NiCp2 adsorbed on Al-terminated Ni2Al3(10-11) was studied in rev-vdW-DF2, where its shortest bond from adsorbate C to surface Al equals 2.07 Å, its longest Ni-C bond length within the adsorbate equals 2.16 Å and its longest C-C bond length within the adsorbate equals 1.55 Å.
Within rev-vdW-DF2, CH3CH adsorbed on Al-terminated NiAl(100) is found to have a shortest bond from adsorbate C to surface Al of 2.03 Å, a longest C-H bond length within the adsorbate of 1.11 Å and a C-C bond length within the adsorbate of 1.52 Å.